| formula | symmetry | method | remark | highest-frequency Γ mode without LO–TO splitting [1/cm] |
|---|---|---|---|---|
| scheelite-type calcium selenate | - | PBEsol | without LO-TO splitting | 831 |
| BaSrAl₄Se₄Te₄ | C222 | PET-MAD-S 1.6 (machine-learned potential) | without LO-TO splitting | 407 |
| HgN₄H₈Cl₂ | C2/m | PET-OMat-S+D3(BJ) (machine-learned potential) | without LO-TO splitting | 3361 |
| Be2Cd3SSe4 | Imm2 | PBEsol | without LO-TO splitting | 505 |
| Pt2PbGa2 | P63/mmc | PET-MAD-S 1.6 (machine-learned potential) | without LO-TO splitting | 194 |
| CrMnPt₄Al₂ | P4/mmm | PBEsol | not the ground state; without LO-TO splitting | 321 |
| Nb₅Ru | P4/mmm | MACE-MPA-0 (machine-learned potential) | without LO-TO splitting | 241 |
| Nb₃BC₃ | Imm2 | PET-OMat-S (machine-learned potential) | without LO-TO splitting | 746 |
| Rb₂Li₂ZrTe₄ | C222 | PBEsol | without LO-TO splitting | 372 |
| Mn₂Ge₄SeTe₅ | C2/m | SevenNet-0 (machine-learned potential) | not the ground state; without LO-TO splitting | 152 |
| NbAuIn | P6₃/mmc | PET-MAD-S 1.6 (machine-learned potential) | without LO-TO splitting | 183 |
| La₂Y₂Ge₂O | I4/mmm | r2SCAN | without LO-TO splitting | 431 |
| arsenic dioxide (AsO₂) | C2/c | PBEsol | without LO-TO splitting | 786 |
| Rh₂B₃ | P6₃/mmc | HSE06 | without LO-TO splitting | 664 |
| Mg₂ZnSb₂ | Ibam | PET-OMat-S (machine-learned potential) | without LO-TO splitting | 201 |
| HfNi₃ | Pmmn | SevenNet-l3i5 (machine-learned potential) | without LO-TO splitting | 243 |